According to rev-vdW-DF2, Sc2Al in P63/mmc has a magnetic moment of 0.00 μB/atom.